Simulation summary

Cu [Fm-3m], adsorbed F* on the (100) facet, stepped (9 -1 1) surface without reconstruction, 11.4 Å terraces, step edges parallel to [011], one F for every 7.6 Å of step, at the terrace center and 2-fold coordinated by terrace Cu | PBEsol (remark: converged only to about 0.04 eV) | change in the work function from the clean surface's: 0.35 eV